Calculations on Au2HoIn (Fm-3m) with DFT-r2SCAN yield a colour CIELAB (L*) of 90, a colour CIELAB (a*) of -4, a colour CIELAB (b*) of 17 and a colour CIELAB (C*) of 18.
With DFT-r2SCAN, we obtain for Ca2Ge4La (Immm) a colour CIELAB (L*) of 68, a colour CIELAB (a*) of -4, a colour CIELAB (b*) of -7 and a colour CIELAB (C*) of 8.
With DFT-r2SCAN, we obtain for Hf4SnC3 (P63/mmc) a colour CIELAB (L*) of 76, a colour CIELAB (a*) of 1, a colour CIELAB (b*) of 3 and a colour CIELAB (C*) of 3.
Calculations on Al2Pd9Ta (P4/mmm) with DFT-r2SCAN yield a colour CIELAB (L*) of 84, a colour CIELAB (a*) of -3, a colour CIELAB (b*) of 3 and a colour CIELAB (C*) of 5.